{"compound": "ZrSc7Pt4Zn2", "space_group": "R-3m", "system": "long dopant–dopant distance", "method": "PET-MAD-S 1.6 (machine-learned potential)", "interaction energy of the pair (negative for attraction) [eV]": 0.000}
{"compound": "Sc2Mo2Cr7Co", "space_group": "P21", "system": "intermediate defect pair", "method": "HSEsol", "remark": "doubtful: it includes the strain energy of another functional's geometry", "interaction energy of the pair (negative for attraction) [eV]": -0.243}